Calculated properties

Compound & Space group & Case & Theory & Bulk modulus K [GPa] \\
\hline
SnHfS$_{4}$ & P-3m1 & same cell size and shape as HfSnSe$_{4}$ & PBE+D3(BJ) & 16 \\